formula; space group; case; expt.; method; remark; result
Sc-Ni-Pd compound Sc₉NiPd₂; Immm, no. 71; -; -; DFT-r2SCAN; -; "ρ_calc 4.506 g cm⁻³; average distance from each atom to its closest neighbor 2.742 Å; unit-cell parameter a 4.869 Å; lattice parameter b 10.01 Å; cell length c 10.23 Å; mean interatomic distance between nickel and its 8 nearest neighbouring atoms 2.796 Å"
RbMgH₂F; P4/mmm, no. 123; uniaxially strained by +0.75% along [110]; -; DFT (LDA); -; atomic volume 13 A^3/atom
manganese oxide (MnO); Cmc2₁, no. 36; under biaxial strain of -1% in the (001) plane; unstrained MnO (Fm-3m): density 5.39 g/cm³ (single crystal, 298 K); DFT-HSE06; -; "unit-cell parameter a 3.373 Å; lattice parameter b 5.669 Å; cell length c 5.469 Å; ρ_calc 4.506 g cm⁻³; average distance from each atom to its closest neighbor 2.039 Å; shortest Mn–neighbor distance in the first coordination shell 2.039 Å"
Be₅Se₂Te₃; I-4m2, no. 119; -; -; DFT-PBEsol; -; εs 8
Au-In compound Au₆In; P4/mmm, no. 123; -; -; DFT-PBEsol; -; intrinsic resistivity at 300 K 12 μΩ-cm
strontium silver antimonide (Sr₂AgSb); R-3m, no. 166; -; -; DFT-PBEsol; -; atomic volume 30 A^3/atom
Ta-W-Mo compound TaW₄Mo; P-3m1, no. 164; -; -; HISS; -; atomic volume 16 A^3/atom
KAlSe2; I4/mcm; -; -; mTASK; -; me* 0.44 m₀
Ag₂AsOF₅; Imm2, no. 44; -; -; r2SCAN+D3(BJ); -; calculated bandgap 1.9 eV
calcium cobalt ruthenium germanide (CaCoRuGe₂); I-4m2, no. 119; -; -; DFT-PBEsol; -; "D(E) averaged from about 0.2 eV below to about 0.2 eV above EF 0.586 states/eV per atom; Voigt–Reuss–Hill shear modulus 56.87 GPa; E_Hill 146.0 GPa; C11 184.1 GPa; C12 79.98 GPa; C13 80.13 GPa"
titanium germanide (TiGe); P6₃/mmc, no. 194; -; -; DFT-r2SCAN; -; atomic volume 17 A^3/atom
Ru2CuNi; P4mm; -; -; DFT-r2SCAN; -; "product of resistivity and electron mean free path in the ab plane 4.919 10⁻¹⁶ Ω m²; out-of-plane (c-axis) ρλ product 8.784 10⁻¹⁶ Ω m²"
Pd-Sn compound PdSn; P6₃/mmc, no. 194; -; -; PBEsol+DMFT; -; "largest paramagnetic-state d-shell local moment at long times 0.027 μB; largest instantaneous d-electron local moment 0.710 μB; mass enhancement factor 1.015"
Pt-Zn compound PtZn; P4/nmm, no. 129; -; -; DFT-r2SCAN; -; "ρ_calc 14.78 g cm⁻³; average distance from each atom to its closest neighbor 2.572 Å; unit-cell parameter a 3.259 Å; cell length c 5.510 Å; avg. NN distance at the Zn site (12 neighbors) 2.776 Å"
tin lead silicide (Sn₅Pb₄Si₃); P3m1, no. 156; at the lattice parameters of Sn₅Ge₄Si₃; -; PET-MAD-S 1.6 (machine-learned potential); without LO-TO splitting; highest phonon wavenumber at q = 0 (without LO–TO splitting) 393 1/cm
In₄PSb₃; R3m, no. 160; -; -; DFT (LDA); -; atomic volume 31 A^3/atom